{"formula": "reaction Mo((CH3)3CN)2Cl2* + Al(CH3)2* → Mo((CH3)3CN)2Cl* + Al(CH3)2Cl* on Mo(110)", "xc": "harmonic transition-state theory on RPBE//rev-vdW-DF2", "remark": "a lower path, on which other bonds change too, may exist; the barrier may be far too high, as the path may not begin at the reactant's lowest pose; further bonds break past the saddle", "log10 of the forward rate constant in s⁻¹ (200 °C, per site at unit coverages)": 0.5, "log10 of the forward rate constant in s⁻¹ (300 °C, per site at unit coverages)": 2.6, "log10 of the forward rate constant in s⁻¹ (400 °C, per site at unit coverages)": 4.0, "log10 of the backward rate constant in s⁻¹ (300 °C, per site at unit coverages)": 6.5}
{"formula": "Ru(CH3)(CO)* → Ru(CO)* + CH3* on Ru(0001)", "xc": "harmonic transition-state theory on optB88-vdW//rev-vdW-DF2", "remark": "the same calculation in rev-vdW-DF2 missed its lab check on barriers", "log10 of the forward rate constant in s⁻¹ (200 °C)": 7.2, "log10 of the forward rate constant in s⁻¹ (300 °C)": 8.1, "log10 of the forward rate constant in s⁻¹ (400 °C)": 8.7, "log10 of the backward rate constant in s⁻¹ (300 °C, per site at unit coverages)": 9.8}